MACE-MPA-0 (machine-learned potential) run on orthorhombic tantalum niobium nitride (Ta₂NbN₃) (space group Amm2, #38), neutral niobium vacancy, 30-atom cell, from the pure elements finished: defect formation enthalpy ΔHf = 2.10 eV
r2SCAN-L run on orthorhombic FeAl₆ intermetallic (space group Cmcm, #63), silicon-on-aluminum substitution (site 1 of 3), 1 in 24 (remark: doubtful: it includes the strain energy of another functional's geometry) finished: ΔE_sub = 0.61 eV
GAM run on orthorhombic molybdenum indium oxide (MoInO₄) (space group Cmmm, #65), (010)-oriented surface, 6.8 Å film finished: work function φ = 4.97 eV
PBEsol run on monoclinic cobalt palladium nickel germanide (CoPd₂NiGe₈) (space group C2, #5) finished: electronic density of states near the Fermi level (within about 0.4 eV) = 0.360 states/eV per atom, excess enthalpy over a mechanical mixture of C2 Co₃NiGe₈ and C2 Pd₃NiGe₈ = 18.91 meV/atom
r²SCAN run on tetragonal magnesium cobalt nickel oxide (Mg₆CoNiO₈) (space group P4/mmm, #123), neutral oxygen vacancy (next to 6 Mg), 32-atom cell, from the pure elements finished: defect formation enthalpy ΔHf = 7.34 eV
r²SCAN run on tetragonal Mg₅Y intermetallic (space group P4/mmm, #123), (101)-oriented surface, 13.3 Å film finished: calculated VBM–CBM gap = 0.00 eV
BEEF-vdW run on La2PdCu3 (space group Fmmm), neutral Pd-on-La antisite (next to 8 Cu and 4 Pd), 36-atom cell, from the pure elements (remark: doubtful: it includes the strain energy of another functional's geometry) finished: defect formation enthalpy ΔHf = 1.77 eV
rVV10 run on monoclinic ClCuSeTe (space group P2₁/c, #14) finished: CBM effective mass = 0.50 mₑ
rVV10 run on monoclinic titanium cobalt selenide (TiCo₂Se₃) (space group P2₁/m, #11), 2D slab, 1 layer finished: heat of formation = -0.43 eV atom⁻¹
HSE06 run on Sr2NbO4 (space group I4/mmm), (100) surface, 8.0 Å film finished: work function φ = 2.07 eV
HISS run on Mg3Y3IrPt2 (space group P-62m), (10-10) surface, 18.9 Å film finished: work function φ = 3.10 eV
rVV10 run on rhombohedral Se₂Te (space group R3̄m, #166), 2D slab, 2 layers finished: ionization potential = 5.73 eV
PBEsol run on rhombohedral CoNi₃ intermetallic (space group R3̄m, #166), (112̄0)-oriented surface, 4.9 Å film finished: electronic density of states near the Fermi level (within about 0.2 eV) = 1.588 states/eV per atom, spin polarization P close to the Fermi level = -78.07 %, largest local spin magnetic moment μ_spin = 1.936 μ_B
r²SCAN run on Hf2TaSSe5, Bi substituting for Ta in a sheet, 1 in 5 finished: work function φ = 5.07 eV
PBEsol run on tetragonal ordered Sn₀.₂₅Ge₀.₇₅(110) surface (space group I4̄2d, #122), 6.3 Å film, hydrogen-capped finished: calculated minimum direct energy gap = 1.377 eV
r²SCAN run on tetragonal ordered Zr₀.₂₅Ti₀.₇₅Pd₃ (space group P4/mmm, #123), neutral palladium vacancy (site 4 of 5), 32-atom cell finished: mean outward displacement of first-shell atoms from the defect site = -0.034 Å, largest displacement of a host atom = 0.079 Å